gaseous C6H5F⁺, doublet, cation of: fluorobenzene by ωB97X-D3(BJ) -> Hirshfeld atomic charge of F 0.05 e, partial charge (Hirshfeld) of the C not bound to any H 0.20 e, least positive CH fragment charge (Hirshfeld) 0.13 e, maximum Hirshfeld partial charge among the CH groups 0.22 e, spin population (Hirshfeld) of the fluorine atom 0.10, net Hirshfeld spin on the carbon centre with no bonded hydrogen neighbours 0.27
gaseous CH2FCH2⁺, singlet, rearranged, cation of: 2-fluoroethyl radical by ωB97X-D3(BJ) -> Hirshfeld atomic charge of F 0.12 e
gaseous CH3CHF, name: 1-fluoroethyl radical by ωB97X-D3(BJ) -> Hirshfeld atomic charge of F -0.09 e, sum of Hirshfeld atomic charges in the CH group 0.06 e, sum of Hirshfeld atomic charges in the CH3 group 0.04 e, spin population (Hirshfeld) of the fluorine atom 0.12, Hirshfeld spin population on the CH group 0.75, Hirshfeld spin population on the CH3 group 0.13